DFT-r2SCAN run on CaInZn3 [I4mm, tetragonal], biaxially strained by -1% in the (100) plane finished: average DOS within approximately ±0.2 eV of the Fermi level = 0.393 states/eV per atom, energy relative to the unstrained structure = 1.198 meV/atom, half-trace of the in-plane stress tensor (compression negative) = -0.817 GPa
DFT-r2SCAN run on Ba3OSi [Pm-3m, cubic], constrained to the Sr3SiO lattice finished: average DOS within approximately ±0.2 eV of the Fermi level = 0.140 states/eV per atom
DFT-r2SCAN run on AgY4Zn [P4/mmm, tetragonal] finished: average DOS within approximately ±0.2 eV of the Fermi level = 1.264 states/eV per atom
DFT-r2SCAN run on CrGa3 [I4/mmm, tetragonal] (remark: not the ground state) finished: average DOS within approximately ±0.2 eV of the Fermi level = 0.332 states/eV per atom, degree of spin polarisation around EF = 1.09 %, highest spin magnetic moment among all atomic sites = 2.954 Bohr magnetons
DFT-r2SCAN run on NiPt2 [Cmcm, orthorhombic] finished: average DOS within approximately ±0.2 eV of the Fermi level = 0.974 states/eV per atom, degree of spin polarisation around EF = -51.90 %, highest spin magnetic moment among all atomic sites = 1.004 Bohr magnetons
r²SCAN+rVV10 run on BaIrO6Si [P312, trigonal], +6.75% [0001]/[11-20] shear strain finished: average DOS within approximately ±0.2 eV of the Fermi level = 0.188 states/eV per atom, degree of spin polarisation around EF = 63.94 %, highest spin magnetic moment among all atomic sites = 1.528 Bohr magnetons
DFT-r2SCAN run on Ir4AgCu [Amm2], -1.2% uniaxial strain along [010] finished: average DOS within approximately ±0.2 eV of the Fermi level = 1.120 states/eV per atom, energy relative to the unstrained structure = 1.839 meV/atom, uniaxial normal stress (compression negative) = -3.926 GPa
DFT-HSE06 run on WC-type molybdenum monocarbide, +5.4% [0001]/[11-20] shear strain finished: average DOS within approximately ±0.2 eV of the Fermi level = 0.160 states/eV per atom, Fermi-surface average of vF = 6.386 10⁵ m/s, energy relative to the unstrained structure = 27.39 meV/atom, shear stress = 15.91 GPa